First-principles data

When Rh2WSn (Pmmn) is calculated with r2SCAN meta-GGA, the E_form is -0.06 eV atom⁻¹.
We ran r2SCAN meta-GGA on Nb6Si (P63/mmc) and found that its E_form is -0.14 eV atom⁻¹.
We ran r2SCAN meta-GGA on CaGaSb2 (Pmc21) and found that its E_form is -0.63 eV atom⁻¹.
When Sc3AlCrN5 (Cm) is calculated with r2SCAN meta-GGA, the E_form is -1.78 eV atom⁻¹.
When triclinic Sc4Si (P-1) is calculated with r2SCAN meta-GGA, the E_form is -0.34 eV atom⁻¹.
We ran r2SCAN+rVV10 on CuAuSe (Cmcm) and found that its E_form is -0.03 eV atom⁻¹.
When tetragonal Sr3O2 (P4/mmm) is calculated with r2SCAN meta-GGA, the E_form is -2.35 eV atom⁻¹.
When orthorhombic Rh4GeTe3 (Cmcm) is calculated with r2SCAN meta-GGA, the E_form is -0.36 eV atom⁻¹.
When triclinic Y2CrO6 (P-1) is calculated with r2SCAN meta-GGA, the E_form is -3.02 eV atom⁻¹.
When SrB4O7 (orthorhombic, Pmn21) is measured, the formation enthalpy is -3332.6 kJ/mol (298 K). We ran HSE06 hybrid DFT on orthorhombic SrB4O7 (P21212) and found that its E_form is -2.71 eV atom⁻¹.
We ran r2SCAN meta-GGA on orthorhombic SrZn2AsP (Pnma) and found that its E_form is -0.81 eV atom⁻¹.
When tetragonal TiNbFe4Sn2 (P4/mmm) is calculated with r2SCAN meta-GGA, the E_form is -0.08 eV atom⁻¹.